crystal	space group	case	functional	remark	result
rubidium zinc fluoride Rb$_2$ZnF$_6$	Fm-3m, No. 225	on the lattice of Rb2HgF6	AM05	doubtful: a missing or small moment may come from starting with too little spin, or none	average DOS within approximately ±0.2 eV of the Fermi level 1.672 states/eV per atom
LaInAl3	I4mm	-	DFT-HSE06	-	average DOS within approximately ±0.2 eV of the Fermi level 0.457 states/eV per atom
Au2SnSb	R-3m	+0.75% biaxial strain in the (11-20) plane	DFT-HSE06	-	average DOS within approximately ±0.2 eV of the Fermi level 0.388 states/eV per atom; avg. Fermi velocity v$_F$ 11.12 10⁵ m/s
SrZn2MgGa	I4mm	-	DFT-PBEsol	-	average DOS within approximately ±0.2 eV of the Fermi level 0.487 states/eV per atom; isotropically averaged Drude plasma energy 5.365 eV; in-plane Drude plasma frequency 5.339 eV; bare c-axis plasma frequency ω$_p$,c 5.417 eV; ⟨ρλ⟩ (orientational average) 12.55 10⁻¹⁶ Ω m²; basal-plane resistivity scaling figure of merit (ρ$_{0λ}$) 11.98 10⁻¹⁶ Ω m²
fluorite-type PtAl2	Fm-3m	-2.4% uniaxial strain along [111]	TPSS	-	average DOS within approximately ±0.2 eV of the Fermi level 0.390 states/eV per atom; avg. Fermi velocity v$_F$ 9.952 10⁵ m/s; strain energy E$_s$ 3.490 meV/atom; stress along the uniaxial loading direction (positive for tension) -2.581 GPa
TaPdIn intermetallic	Cmcm, No. 63	-	DFT-r2SCAN	-	average DOS within approximately ±0.2 eV of the Fermi level 0.377 states/eV per atom; isotropically averaged Drude plasma energy 3.552 eV; ⟨ρλ⟩ (orientational average) 19.68 10⁻¹⁶ Ω m²
GdAuZn$_2$Ga intermetallic	I-4m2, No. 119	-	DFT-HSE06	-	average DOS within approximately ±0.2 eV of the Fermi level 0.404 states/eV per atom; near-E$_F$ spin polarization 5.24 %; highest spin moment of any atom 7.186 μB
ordered PbSi$_{1.5}$Ge$_{2.5}$	R3m, No. 160	-	DFT-HSE06	-	average DOS within approximately ±0.2 eV of the Fermi level 0.058 states/eV per atom
Sc3PtGa2Al3	P-62m	-	AM05	-	average DOS within approximately ±0.2 eV of the Fermi level 0.267 states/eV per atom
lanthanum iron germanide LaFe$_2$Ge$_2$	I4/mmm, No. 139	-	r2SCAN+SOC	-	average DOS within approximately ±0.2 eV of the Fermi level 0.691 states/eV per atom
HfNb$_3$CN$_3$	P3m1, No. 156	on the lattice of HfZr3CN3	HISS+SOC	-	average DOS within approximately ±0.2 eV of the Fermi level 0.246 states/eV per atom
TiCu$_2$Al intermetallic	P6$_3$/mmc, No. 194	-	HISS	-	average DOS within approximately ±0.2 eV of the Fermi level 0.261 states/eV per atom
TaNb$_2$Mo$_3$Al$_2$ intermetallic	C2, No. 5	-	N12	-	average DOS within approximately ±0.2 eV of the Fermi level 0.958 states/eV per atom
TaZnGaMg	I-4m2	-	DFT-r2SCAN	-	average DOS within approximately ±0.2 eV of the Fermi level 0.779 states/eV per atom; avg. Fermi velocity v$_F$ 3.310 10⁵ m/s; isotropically averaged Drude plasma energy 4.210 eV; in-plane Drude plasma frequency 3.738 eV; bare c-axis plasma frequency ω$_p$,c 5.024 eV; ⟨ρλ⟩ (orientational average) 11.16 10⁻¹⁶ Ω m²
AuPAs	P3m1, No. 156	-	DFT-r2SCAN	-	average DOS within approximately ±0.2 eV of the Fermi level 0.366 states/eV per atom
tantalum tungsten nitride TaWN$_2$	Pmc2$_1$, No. 26	on the lattice of TaNbN2	DFT-r2SCAN	-	average DOS within approximately ±0.2 eV of the Fermi level 0.537 states/eV per atom
strontium zinc aluminum silicide SrZn$_2$AlSi	I4mm, No. 107	-	DFT (LDA)	-	average DOS within approximately ±0.2 eV of the Fermi level 0.237 states/eV per atom
lanthanum silver silicide LaAg$_2$Si$_2$	I4/mmm, No. 139	-	SOGGA11	-	average DOS within approximately ±0.2 eV of the Fermi level 0.269 states/eV per atom
scandium arsenide Sc$_3$As$_2$	R-3m, No. 166	-	r2SCAN-L	-	average DOS within approximately ±0.2 eV of the Fermi level 0.883 states/eV per atom
Pt3Cd	P-6m2	-	PBEsol+SOC	-	average DOS within approximately ±0.2 eV of the Fermi level 0.988 states/eV per atom
ScZrRuCo intermetallic	P4mm, No. 99	-2.4% biaxial strain in the (100) plane	optPBE-vdW	-	average DOS within approximately ±0.2 eV of the Fermi level 0.457 states/eV per atom; avg. Fermi velocity v$_F$ 3.454 10⁵ m/s; strain energy E$_s$ 19.57 meV/atom; half-trace of the in-plane stress tensor (compression negative) -7.614 GPa
Ag2CuSiTe4	I-42m	+2% uniaxial strain along [001]	DFT-r2SCAN	-	average DOS within approximately ±0.2 eV of the Fermi level 0.468 states/eV per atom; strain energy E$_s$ 1.056 meV/atom; stress along the uniaxial loading direction (positive for tension) 0.682 GPa
TiRuGa intermetallic	Imma, No. 74	on the lattice of ScRuGa	optB88-vdW	-	average DOS within approximately ±0.2 eV of the Fermi level 1.194 states/eV per atom
NiAg5	Cmmm	+1.5% biaxial strain in the (001) plane	DFT-PBEsol	-	average DOS within approximately ±0.2 eV of the Fermi level 0.379 states/eV per atom; strain energy E$_s$ 1.751 meV/atom; half-trace of the in-plane stress tensor (compression negative) 1.089 GPa